[TM] HfTiNi2Si2 [R3m]: direction-averaged hole mass mh (harmonic mean) = 0.895 m₀
[r2SCAN meta-GGA] SrPbIn2Al2Te8 [P422]: direction-averaged hole mass mh (harmonic mean) = 0.615 m₀, G_VRH = 14.36 GPa, E_Hill = 36.33 GPa, C11 = 37.63 GPa, C12 = 20.44 GPa
[GLLB-SC] Cd5HgSTe5 [Pmm2]: direction-averaged hole mass mh (harmonic mean) = 0.166 m₀
[DFT (PBEsol)] Ga3BP4 [I-42m]: direction-averaged hole mass mh (harmonic mean) = 0.251 m₀
[rev-vdW-DF2] In5Ga3Se7S [P3m1]: direction-averaged hole mass mh (harmonic mean) = 0.250 m₀
[TASK] tetragonal BiOBr [P4/nmm]: direction-averaged hole mass mh (harmonic mean) = 1.095 m₀
[r2SCAN meta-GGA] InPbIO6 [P312]: direction-averaged hole mass mh (harmonic mean) = 0.684 m₀, G_VRH = 37.34 GPa, E_Hill = 99.05 GPa, C11 = 196.2 GPa, C12 = 115.2 GPa
[WC] Si2CN4 [Aea2], -0.5% uniaxial deformation along [010] (remark: doubtful): direction-averaged hole mass mh (harmonic mean) = 1.792 m₀
[SCAN] K2CaPbI6 [Fm-3m] (remark: doubtful): direction-averaged hole mass mh (harmonic mean) = 1.084 m₀
[vdW-DF-cx] C3H3IO2 [Cmce], at 1.5 GPa: direction-averaged hole mass mh (harmonic mean) = 2.250 m₀
[DFT (PBEsol)] Sr2ScNbO6 [P4/mcc] (remark: doubtful): direction-averaged hole mass mh (harmonic mean) = 0.782 m₀
[r2SCAN meta-GGA] RbCrTe2O8 [P-3] (remark: doubtful): direction-averaged hole mass mh (harmonic mean) = 8.499 m₀
[HSE06+D3] C19H14F6N2 [P-1], at p = 1 GPa (remark: doubtful): direction-averaged hole mass mh (harmonic mean) = 4.264 m₀
[optPBE-vdW] CHI3 [P6_3], at p = 3 GPa: direction-averaged hole mass mh (harmonic mean) = 0.626 m₀
[vdW-DF2] CO2 [Pbcn], at 1.5 GPa (remark: doubtful): direction-averaged hole mass mh (harmonic mean) = 2.628 m₀
[DFT (PBEsol)] lead(II) zirconate (PbZrO3) [R-3c], +4.5% [1-100]/[0001] shear strain: direction-averaged hole mass mh (harmonic mean) = 0.759 m₀, median of the optical transition energies = 5.934 eV, E_strain = 3.565 meV per atom, tangential stress = 2.425 GPa
[HSE06 hybrid DFT] KRb5Ag2Br4 [C2/m], -0.75% uniaxial strain along [100] (remark: doubtful): direction-averaged hole mass mh (harmonic mean) = 1.371 m₀
[r2SCAN+D3(BJ)] C10H6Te2 [P-1]: direction-averaged hole mass mh (harmonic mean) = 1.836 m₀
[rSCAN] BeHg3S4 [P-43m]: direction-averaged hole mass mh (harmonic mean) = 0.901 m₀
[DFT (PBEsol)] stannic sulfide (SnS2), ultrathin sheet, ε_biax = +1.2% in plane: direction-averaged hole mass mh (harmonic mean) = 0.466 m₀, E_strain = 2.945 meV per atom, mean in-plane stress (σxx + σyy)/2 (negative in compression) = 1.048 N/m
[DFT (PBEsol)] InGaMgO4 [R3m], +0.8% biaxial strain in the (0001) plane (remark: doubtful): direction-averaged hole mass mh (harmonic mean) = 2.932 m₀
[LMBJ] CdZn2SeTe2 [P3m1]: direction-averaged hole mass mh (harmonic mean) = 0.377 m₀
[mBJ] 1:2 ordered perovskite barium magnesium tantalum oxide (remark: doubtful): direction-averaged hole mass mh (harmonic mean) = 1.511 m₀
[r2SCAN+rVV10] InBiSe2 [R3m], +1.5% uniaxial deformation along [1-100]: direction-averaged hole mass mh (harmonic mean) = 0.234 m₀, E_strain = 0.842 meV per atom, tension-positive uniaxial stress = 0.619 GPa